First-principles data

Crystal	Space group	Method	Result
SrPd3Tl2	No. 191	r2SCAN meta-GGA	plasma frequency ωp 4.97 eV; rms electron group velocity at EF 10.0 ×10⁵ m/s; product of electrical resistivity ρ and carrier mean free path λ 21.6 ×10⁻¹⁶ Ω m²; min. plasma freq. 2.71 eV; max. plasma freq. 7.70 eV; figure of merit ρλ along the optimal transport axis 9.68 ×10⁻¹⁶ Ω m²
La3PdSi3	No. 12	r2SCAN meta-GGA	d ln M/d ln V 0.74; bulk modulus −V(∂P/∂V) 73.6 GPa
Hf3NiZn2Al3	P-62m	r2SCAN meta-GGA	Hf-site Vzz -14.1 ×10²¹ V/m²; EFG asymmetry parameter η at the Hf site 0.03; abs(CQ) for Hf 1151 MHz; highest pure quadrupole resonance frequency of hafnium 247 MHz; Ni-site Vzz -1.85 ×10²¹ V/m²; EFG asymmetry parameter η at the Ni site 0.00
K2SbCl5	P21/c	r2SCAN+rVV10	Pugh's ratio B/G 2.20; longitudinal wave speed cL 3.24 km/s; shear-wave speed cs 1.73 km/s; average elastic wave velocity vm 1.93 km/s; θD 189 K; minimum lattice contribution to the thermal conductivity 0.41 W/m-K
TlNpBr4	No. 15	r2SCAN+rVV10	E_f -1.54 eV per atom
SrAuBi	P63mc	r2SCAN+rVV10	E_f -0.83 eV per atom
ScZn3	No. 194	r2SCAN meta-GGA	reflectance (λ = 450 nm) 53 %; reflectance (λ = 550 nm) 60 %; reflectance (λ = 633 nm) 63 %; reflectance (λ = 650 nm) 64 %
NiCoP4O12	No. 15	r2SCAN+U	abs(CQ) for Co 90.4 MHz; highest pure quadrupole resonance frequency of cobalt 19.1 MHz
ScZr2Rh3	P4/mmm	r2SCAN meta-GGA	Zr–Rh nearest-neighbor distance 2.81 angstrom; Sc–Rh nearest-neighbor distance 2.82 angstrom
SrRh2	No. 194	r2SCAN meta-GGA	Rh–Rh nearest-neighbor distance 2.69 angstrom; Sr–Rh nearest-neighbor distance 3.16 angstrom
C15H21Br3	No. 146	r2SCAN+rVV10 shifted to the HSE06 gap	n⊥c (λ = 589 nm) 1.85; refractive index along the c axis at 589 nm 1.73
Sc4AgAuGa2	No. 166	r2SCAN meta-GGA	Sc 3d projected DOS at the Fermi level (states/eV per Sc atom) 0.81; Ag 4d projected DOS at the Fermi level (states/eV per Ag atom) 0.086; Au 5d projected DOS at the Fermi level (states/eV per Au atom) 0.096; Ga 4s projected DOS at the Fermi level (states/eV per Ga atom) 0.013; Ga 4p projected DOS at the Fermi level (states/eV per Ga atom) 0.16
Ca6Mg2Ir	No. 225	r2SCAN meta-GGA	real part of the relative permittivity at 633 nm -8.0; imaginary part of the dielectric constant at a wavelength of 633 nm 5.5
LaFeGa6	No. 123	r2SCAN meta-GGA	mean Bader charge on lanthanum atoms 1.43 e; mean Bader charge on iron atoms -0.13 e; mean Bader charge on gallium atoms -0.22 e
Ba2MgPt2In3	Cm	r2SCAN meta-GGA	ε2 at 0.5 eV excluding the intraband (Drude) term 62; ε2 at 0.75 eV excluding the intraband (Drude) term 40; ε2 at 1 eV excluding the intraband (Drude) term 30; ε2 at 1.25 eV excluding the intraband (Drude) term 22; ε2 at 1.5 eV excluding the intraband (Drude) term 19; ε2 at 2 eV excluding the intraband (Drude) term 14
Sc3Ni8Ga	No. 160	r2SCAN meta-GGA	ħω_p (intraband, unscreened) 2.97 eV; lowest bare plasma energy over all polarisations 2.71 eV; lowest-energy plasmon 13.02 eV; LSPR quality factor −ε′/ε″ (λ = 633 nm) 0.42; solar energy absorption of an opaque layer 37 %; luminous transmittance of a 10 nm thick film 24 %